Sc4Ir3Ni in I4/mmm, tetragonal, Ru dopant on an Ir site (site 1 of 2), site fraction 1/12 | OFR2 (remark: doubtful: it includes the strain energy of another functional's geometry) | energy of substitution 0.95 eV
CaV2Ga4 in I4/mmm, tetragonal, (101)-oriented surface, film thickness 4.0 Å | HISS (remark: doubtful: it includes the strain energy of another functional's geometry) | surface formation energy 1.46 J/m^2
Ni3Sn2Sb2 in Cm | PBEsol | DOS within ~0.2 eV of E_F 0.417 states/eV per atom | G_VRH 50.49 GPa | VRH Young's modulus 131.8 GPa | polycrystalline Poisson's ratio ν (Hill average) 0.305 | polycrystalline P-wave velocity 4.530 km s⁻¹ | polycrystalline transverse sound velocity 2.400 km s⁻¹
BaY2O4 (barium yttrium oxide) in Fd-3m, cubic, neutral interstitial Y, periodic cell with 28 atoms | PBEsol (remark: doubtful) | M_tot per cell 0.110 μ_B | maximum local spin moment 0.010 μ_B
CuAsSe2 in Pna2_1, orthorhombic | HSE06 | enthalpy of formation -0.12 eV per atom [observed: CuAsSe2 (phase not stated): formation enthalpy -73.8 kJ/mol (298 K, EMF)]
TaSi3Ge4 in P-43m, cubic | PET-OMat-S (machine-learned potential) | V/N 23.3 Å³ per atom
MoCo3Ni4 in I4/mmm, tetragonal | LDA | magnetization M 0.57 μB per atom
CaIn2As2O7 in R32, rhombohedral | HSE06 | a-axis length 5.405 Å | c-axis length 25.23 Å